With HSE06, we obtain for Ti2RuZn (space group P4/mmm, no. 123) a density of states N(E) averaged over approximately E_F ± 0.4 eV of 0.314 states/eV per atom.

With LDA, we obtain for MgPt2Zn3 (space group Cmmm, no. 65) a density of states N(E) averaged over approximately E_F ± 0.4 eV of 0.316 states/eV per atom.

With HSE06, we obtain for Ga2BiSbSe8 (space group Cmmm, no. 65) a density of states N(E) averaged over approximately E_F ± 0.4 eV of 0.403 states/eV per atom.

Calculations on Cd3Ag (space group Cmmm, no. 65) with HSE12s yield a density of states N(E) averaged over approximately E_F ± 0.4 eV of 0.280 states/eV per atom.

Calculations on Heusler NbRu2Ga (space group Fm-3m, no. 225) with WC yield a density of states N(E) averaged over approximately E_F ± 0.4 eV of 0.130 states/eV per atom.

With PBEsol, we obtain for Fe9SnSi2 (space group Immm, no. 71) a density of states N(E) averaged over approximately E_F ± 0.4 eV of 0.905 states/eV per atom, a DOS spin polarization near E_F of 0.99 %, an isotropic shear modulus μ (Hill approximation) of 84.34 GPa, a Young's modulus (Voigt–Reuss–Hill average) of 224.2 GPa, a largest normal-mode wavenumber at the simulation cell's Brillouin-zone center of 344.2 1/cm and a largest atomic spin magnetic moment of 2.563 Bohr magnetons.

Calculations on AuAg2Sn (space group C2/m) with rev-vdW-DF2 yield a density of states N(E) averaged over approximately E_F ± 0.4 eV of 0.302 states/eV per atom.

Calculations on HfZr2Ti3Nb3Pd3 (space group Cmm2, no. 35) with optB86b-vdW yield a density of states N(E) averaged over approximately E_F ± 0.4 eV of 0.989 states/eV per atom.

Calculations on In3Au6BiSb2 (space group P1) with rev-vdW-DF2 yield a density of states N(E) averaged over approximately E_F ± 0.4 eV of 0.392 states/eV per atom.

Calculations on ZrW2N3 (space group R32, no. 155) (same cell size and shape as TiW2N3) with HSE03+SOC yield a density of states N(E) averaged over approximately E_F ± 0.4 eV of 0.278 states/eV per atom.

With HSE12s, we obtain for Ti3ZnAl2 (space group P4/mmm, no. 123) a density of states N(E) averaged over approximately E_F ± 0.4 eV of 0.640 states/eV per atom.

With HSE06, we obtain for Zr3HfTi2Ge2Si (space group Amm2, no. 38) a density of states N(E) averaged over approximately E_F ± 0.4 eV of 0.446 states/eV per atom and a mixing enthalpy with respect to P-62m Zr3Ti3Ge2Si and P-62m Zr3Hf3Ge2Si of 9.907 meV atom⁻¹.

With r2SCAN, we obtain for Ti2FeCoAl8 (space group I4/mmm, no. 139) a density of states N(E) averaged over approximately E_F ± 0.4 eV of 0.374 states/eV per atom, a DOS spin polarization near E_F of 14.65 %, an isotropic shear modulus μ (Hill approximation) of 68.05 GPa, a Young's modulus (Voigt–Reuss–Hill average) of 172.6 GPa, a C11 of 186.0 GPa and a C12 of 103.2 GPa.

Calculations on ZrSnTaSe4Te2 (space group Cm) with BEEF-vdW yield a density of states N(E) averaged over approximately E_F ± 0.4 eV of 0.350 states/eV per atom.

Calculations on V2Ru2CoPt3 (space group Fmmm) with HSE06 yield a density of states N(E) averaged over approximately E_F ± 0.4 eV of 0.513 states/eV per atom and a largest normal-mode wavenumber at the simulation cell's Brillouin-zone center of 268.7 1/cm.

Calculations on Nb3MoS8 (space group R3m, no. 160) (biaxially strained by +3% in the (0001) plane, cell otherwise fixed) with rVV10 yield a density of states N(E) averaged over approximately E_F ± 0.4 eV of 0.718 states/eV per atom, an E_strained − E_unstrained of 24.35 meV atom⁻¹ and a mean in-plane stress (negative in compression) of 6.232 GPa.